compound & symmetry & theory & result & experiment \\
\hline
rock salt RbI & Fm-3m & HSE06 & calculated smallest direct gap 4.696 eV & band gap = 6.1 eV (rocksalt) \\
rhombohedral intermetallic Mg$_{16}$GdAl$_{12}$ & R3m & PBE+U & lattice constant a 15.08 Å; lattice constant c 8.967 Å & - \\